Calculated properties

| crystal | symmetry | system | theory | −eΔφ across the fault, going toward the cation face (φ = electrostatic potential) [eV] |
|---|---|---|---|---|
| SiC | P63mc | (0001) triple Shockley stacking fault with Zhdanov notation (9,3), 6H stacking, Zhdanov indices ordered towards the Si-face side | HSE06 on r2SCAN geometries | -0.243 |
| GaN | F-43m | coherent twin interface on the (111) plane, ortho-twin | PBEsol on r2SCAN geometries | 0.081 |